Q: What does HSE06 give for MgAl10O16 (space group R3m)?
A: The computed minimum direct band gap is 6.716 eV.